Crystal; System; Theory; Remark; Result
4H-SiC; vacancy–Ga defect pair (V_C–Ga_Si), 4H polytype, charge 0, spin 1/2, on the hexagonal site of Si and the quasi-cubic site of C, about Cs symmetry, nucleus: Si with 3 C at 1.87 to 1.91 Å, 3.19 Å from the atom with the most spin, mean of 2 alike; DFT-HSE06; the isotropic part lacks core polarization; "²⁹Si principal hyperfine coupling constant (smallest in magnitude) -79.9 MHz; ²⁹Si A-tensor principal component of second-largest magnitude -82.3 MHz; largest-magnitude principal component of A(²⁹Si) -109 MHz"
silicon-rich hydrogenated amorphous silicon nitride (SiN:H) with 13% H (modelled as Si52N56H16); reaction Si-Si + H2 → Si-H + H-Si of one molecule with one Si-Si bond, mean over 3 typical bonds; r2SCAN+rVV10; "this method missed its lab check on reaction energies; the glass is a bond-switching model"; ΔEr with respect to the isolated gas molecule and the empty glass host (exothermic if < 0) 0.17 eV
diffusion of the Si vacancy along the coincidence interface of tetragonal MoSi2(110) with β-Si3N4(0001); matched at 3:1 surface cells, rotated by 29.9°, Si3N4 strained by 3.1% and 2.8%; DFT-PBEsol; "the same calculation in r2SCAN missed its lab check; an idealized interface"; migration barrier in the easiest direction minus the bulk's, plus the segregation energy 0.40 eV
an intermediate of the gas-phase protolysis Mo(CH2CHCH2)4 + HI → Mo(CH2CHCH2)3I + CH3CHCH2; singlet, whose only reacting bonds are the old Mo-C and the new H-C; ωB97X-D3(BJ); -; "H-C bond distance (bond that forms during the reaction) 1.14 Å; hydrogen-carbon bond order from Mayer analysis for the bond that the reaction forms 0.76"
amorphous SiO2 with 4.1 OH per nm²; "etch step (*O)2SiF2 + HF(g) + NH3(g) → (*O)SiF3 + *OH + NH3(g) (HF breaking the Si-O back bond, with NH3 as the proton's relay; once the site has reacted with 1 HF), at a site where one Si atom starts bonded to F at 1.57, F at 1.57, O at 1.61, O at 1.61 Å, 1.45 nm² cell"; transition-state theory on ωB97M-V//r2SCAN+rVV10; "r2SCAN+rVV10 missed its lab check on barriers; one patch of a glass that a learned potential made; one site of one small amorphous model; the products lie above the transition state; the surface is metastable, as it has a lower form"; "log10 k (k in s⁻¹) at 25 °C, starting from the adsorbed state 3.4; log10 k (k in s⁻¹) at 250 °C, starting from the adsorbed state 7.5; log10 k (k in s⁻¹) at 600 °C, starting from the adsorbed state 9.7"
GaAs (F-43m) with Y on 1.56% of the Ga sites (3.4×10²⁰ cm⁻³); periodic array of neutral dopants, at the undoped r2SCAN lattice, no spin-orbit coupling; TASK on r2SCAN geometries; not checked against measurements; "L-valley energy relative to the conduction band minimum in the undoped host 0.338 eV; change in L-valley energy upon doping, measured from the conduction band edge -0.002 eV"
Al-doped GaAs (F-43m, 6.9×10²⁰ cm⁻³, 3.12% of Ga sites substituted); periodic array of neutral dopants, at the undoped r2SCAN lattice, no spin-orbit coupling; TASK on r2SCAN geometries; not checked against measurements; "ratio of doped to pristine conduction band velocity where EF would lie with one electron per dopant, corrected for the array's zone folding 0.99; unfolded CB spectral weight at EF assuming 1 e⁻ per dopant 98 %; Al character of the CB (at EF for 1 e⁻ per dopant) 0.6 %; contribution of the replaced host atom to the conduction band before doping, at the Fermi level for one electron per dopant 1.9 %"
[Ce(P2O7)(H2O)6]⁻(aq); "square antiprismatic, doublet, ligand bound by 2 phosphoryl O; ligand, in any protonation state: pyrophosphate"; B3LYP-D4/C-PCM with no outer waters; -; "O-H bond distance (most positive H) 0.970 Å; zero-point vibrational energy (ZPVE) 453.1 kJ/mol; Ce coordination number 8"